DFT results

According to WC, SrIr2 (Fd-3m) has an atomic volume of 18.7 Å3/atom. At the SevenNet-0 (machine-learned potential) level, ordered Mg₀.₈Zn₀.₂O (R3̄m) (uniaxial strain ∥ [0001]: -1.5%, transverse dimensions constant) shows a strain-induced change in total energy of 1.875 meV per atom and a tension-positive uniaxial stress of -4.133 GPa. According to DFT-HSE06, SnC2O6 (C222) has a theoretical direct band gap of 4.230 eV. At the DFT-PBEsol level, TaWRu₂ (Pmmm) shows a formation enthalpy of -0.04 eV per atom.